Simulation summary

Within WC, Ti<sub>2</sub>NbSi<sub>2</sub> (P4/mbm, No. 127) is found to have a volume per atom of 15 Å3/atom.
Within vdW-DF2, Sr2Ag3In (Cm) (at 3 GPa) is found to have a volume per atom of 27 Å3/atom.
Within r2SCAN+rVV10, PdAlO<sub>2</sub> (R-3m, No. 166) is found to have a N(E) within ~0.2 eV of E<sub>F</sub> of 0.108 states/eV per atom, a Drude ħω_p (rms average over x, y and z) of 4.086 eV, a free-carrier plasma energy in the ab plane of 4.947 eV, an ω<sub>p</sub> ∥ c of 1.073 eV, a ⟨ρλ⟩ (orientational average) of 23.07 10⁻¹⁶ Ω m² and a basal-plane ρλ of 15.74 10⁻¹⁶ Ω m².
Pb<sub>4</sub>CdTeSe<sub>4</sub> (I4/m, No. 87) was studied in PET-MAD-S 1.6 (machine-learned potential) (remark: doubtful: the cell and its end members may not have kept one structure), where its Pb<sub>4</sub>CdTe<sub>5</sub>–Pb<sub>4</sub>CdSe<sub>5</sub> mixing energy (I4/m endmembers as reference) equals 9.103 meV per atom.
Within DFT-HSE06, ordered In<sub>0.5</sub>Al<sub>0.5</sub>Ag<sub>3</sub> (P4/mmm, No. 123) is found to have a computed band gap E<sub>g</sub> of 0.0 eV.
Within HISS, MgHfZn (P4/nmm, No. 129) is found to have a volume per atom of 20 Å3/atom.
Within HSE03, Au<sub>8</sub>Sn (I4/mmm, No. 139) is found to have a computed band gap E<sub>g</sub> of 0.0 eV.
Within r2SCAN+D3(BJ), ZrSn<sub>2</sub>Se<sub>4</sub>Te<sub>2</sub> (P3m1, No. 156) (+1.5% equibiaxial strain in (0001)) (remark: without LO-TO splitting) is found to have a top zone-centre optical mode of 240 cm⁻¹.